First-principles data

Q: What does PBEsol ΔSCF on r²SCAN+rVV10 geometries give for a surface Ru atom (bonded to 6 Al and 4 Ru, and to N of the adsorbate; 0.2 Å above the adsorbate-free surface's top heavy atom) beside intact adsorbed HNEt2 on pristine RuAl (110) facet (surface coverage 1.00 nm⁻²) (remark: its lab check passed, but had no case like this)?
A: The core-level Ru 3d5/2 binding-energy shift (relative to the substrate's own line) is 0.17 eV.